crystal	theory	work of separation per unit area [J m⁻²]	shortest nearest-neighbor distance across the interface [angstrom]	interface dipole Δ [eV]
Fm-3m CaS(100) on I4/mmm Th2N2Te(102)	r2SCAN+rVV10	0.913	2.41	-0.141